{"formula": "La4SbS7", "sg": "P-4m2", "case": "same cell size and shape as La4AsS7", "xc": "HSE06 hybrid DFT", "theoretical band gap [eV]": 0.00}
{"formula": "Cu3SbSe4", "sg": "I-42m", "xc": "DFT (PBEsol)", "density of states within about 0.2 eV of the Fermi level [states/eV per atom]": 0.330}